Simulation summary

1. Ba2Sr6Au (Fm-3m): PET-OMat-S (machine-learned potential) shear modulus (VRH average) 5.88 GPa, Hill-averaged Young's modulus 15.19 GPa, C11 18.53 GPa, C12 8.98 GPa, C44 6.75 GPa, νH 0.292
2. MgHg2Zn2Te5 (I-4m2), (100) surface, 4.5 Å film: DFT-r2SCAN E_vac − E_CBM 3.49 eV
3. ScZr2In3 (Cmmm), (100) surface, 6.6 Å film: DFT-r2SCAN near-Fermi-level density of states (DOS, window half-width ≈ 0.2 eV) 1.125 states/eV per atom
4. Rb₂NaMnO₄ (P2₁/m), Tc_Mn, 1 out of 4: r2SCAN+rVV10 (remark: doubtful: the cell isn't fully relaxed) total magnetic moment per cell 4 μ_B, largest single-site spin moment (m_max) 1.543 μ_B
5. Nb₂IrSi₂ (P4/mbm), (100) face, 12.2 Å thick: DFT (LDA) (remark: doubtful: it includes the strain energy of another functional's geometry) surface energy γ 2.73 J/m²
6. ZnO (F-43m), Ni_Zn, 1 out of 27: DFT-r2SCAN (remark: doubtful: the run may have ended in a false, metastable or unconverged electronic or spin state) total magnetic moment per cell 2.074 μ_B, largest single-site spin moment (m_max) 1.646 μ_B
7. CrSbSe (P2₁3), (001) face, 12.6 Å thick: DFT-r2SCAN E_vac − E_VBM 4.98 eV
8. FeCr2Se4 (C2/m), (110) surface, 17.0 Å film: MACE-MPA-0 (machine-learned potential) surface energy γ 0.50 J/m²
9. Rb3NbS2Te2 (Fmm2): DFT-HSE06 theoretical density 3.491 g cm⁻³, average nearest-neighbor distance ⟨dNN⟩ 2.768 Å, unit-cell parameter a 11.28 Å, lattice constant b 12.68 Å, length of lattice vector c 8.889 Å, mean nearest-neighbor distance dNN(S) 2.233 Å
10. CaCu₈As₄ (I4/m), (101) face, 10.7 Å thick: DFT-r2SCAN near-Fermi-level density of states (DOS, window half-width ≈ 0.2 eV) 0.393 states/eV per atom
11. Li₂TlAsSe₂S₂ (Fmm2): DFT-PBEsol compression modulus 27 GPa
12. YFBr₂ (Immm), nanosheet, layer count 4: MACE-MPA-0+D3(BJ) (machine-learned potential) cleaving energy 0.22 J/m²